Crystal	Case	Functional	Remark	net charge of the adsorbed species by Bader analysis [e]	Change in work function due to adsorption [eV]	Highest harmonic wavenumber of the adsorbate [cm⁻¹]
Si$_{2}$Cl$_{6}$ adsorbed on a silicon-terminated TaSi$_{2}$(10$\bar{1}$2) slab precovered with 6.5 bromine atoms per nm²	lateral cell area: 1.53 nm²	rev-vdW-DF2	-	-0.01	-0.07	584
SiHCl$_{3}$ adsorption on the Ru/Si-terminated CsCl-type RuSi(110) surface bearing 7.2 Cl per nm²	lateral cell area: 0.97 nm²	rev-vdW-DF2	-	0.01	-0.33	2236
CH$_{3}$ on nickel-terminated δ-Ni$_{2}$Si(100) (axes b < a < c) with a pre-existing CH$_{2}$CHCH$_{2}$ coverage of 2.9 per nm²	lateral cell area: 1.05 nm²	rev-vdW-DF2	-	-0.61	-0.08	3028
Mo((CH3)3CN)2(N(CH3)2)2 adsorbed on Mo(321) precovered with 5.4 CH3 per nm²	lateral cell area: 1.67 nm²	rev-vdW-DF2	the layer rearranges into a higher form than its reference, and a lower one may exist; an adsorbed state may be short-lived; the search may have missed a lower arrangement of the layer	-1.60	-0.49	3111